Calculated properties

Compound  Symmetry  Method  Enthalpy of formation [eV/atom]
KVO2(SO4)·3H2O  P21  r2SCAN  -1.56